Calculated properties

crystal; symmetry; case; functional; remark; N(E) within ~0.4 eV of EF [states/eV per atom]
In3GaN3As; Pm; Cd substituting for In (next to 3 N), 16.7% Cd; WC; -; 0.098
Mg-Au compound Mg5Au; R32, rhombohedral; neutral Au on the Mg site (next to 3 Au and 9 Mg), 24 atoms per supercell; LDA; -; 0.351
MoCoNi3Si7; R3m; Sn substituting for Si (site 5 of 7), 1 in 21; PBEsol; doubtful: it relaxed to a cell whose proportions differ from the given one's by over 8%; 0.436
Cd-Zn compound CdZn5; P-6m2, hexagonal; neutral Cd vacancy, 24 atoms per supercell; LDA; -; 0.266
La-Al compound La3Al11; C2/m, monoclinic; Al-site Sn (12-fold site), on 1 of 22 sublattice sites; PBEsol; -; 0.409
hafnium tantalum carbide (HfTa2C3); P2/m, monoclinic; -; PBE; -; 0.283
MoRu7; Cmm2; W substituting for Mo, 1 in 4; PBEsol; -; 0.806
LaB5C; P4mm, tetragonal; -; r²SCAN; -; 0.229
copper; -; -; r²SCAN; -; 0.314
TaMo3Se8; -; Sb substituting for Mo (site 2 of 3) in a sheet, 1 in 9; PBEsol; -; 0.337
tungsten molybdenum nitride (WMo3N4); P-6m2, hexagonal; N-site Cl (next to 6 Mo), on 1 of 16 sublattice sites; LAK; -; 0.394
hafnium tantalum niobium carbide (Hf2TaNbC4); P2/m, monoclinic; -; SCAN; -; 0.276